First-principles data

Q: What does r²SCAN give for Ta₆FeBi₂ (P6̄2m, hexagonal)?
A: The calculated band gap is 0.00 eV.